Calculated properties

IGZO (P2/m), Li_{Zn}–Si_{Ga} pair, ordered rows of gallium and zinc, defect charge 0 / r2SCAN (remark: such values missed their lab check) / O 1s binding energy shift relative to defect-free bulk in the initial-state approximation (single atom 1.0 Å from the defect centre): -0.08 eV / O 1s binding energy shift relative to defect-free bulk in the initial-state approximation (single atom 2.3 Å from the defect centre): 0.40 eV / O 1s binding energy shift relative to defect-free bulk in the initial-state approximation (single atom 2.4 Å from the defect centre): 0.38 eV / O 1s binding energy shift relative to defect-free bulk in the initial-state approximation (single atom 2.5 Å from the defect centre): -0.48 eV / O 1s binding energy shift relative to defect-free bulk in the initial-state approximation (single atom 2.7 Å from the defect centre): -0.56 eV / O 1s binding energy shift relative to defect-free bulk in the initial-state approximation (single atom 3.0 Å from the defect centre): -0.37 eV
vitreous SiO2, reaction Si-O + NH3 → Si-NH2 + H-O of one molecule with one Si-O bond, one representative site, d(Si–O) = 1.63 Å, ∠Si–O–Si = 125°, attacked Si bound to 4 O, leaving O to 2 Si / rev-vdW-DF2 on r2SCAN+rVV10 geometries (remark: the same calculation in r2SCAN+rVV10 missed its lab check on reaction energies; a learned potential made the glass; other bonds change too) / product-state energy with the free molecule plus empty glass as the zero of energy (negative = more stable): 0.91 eV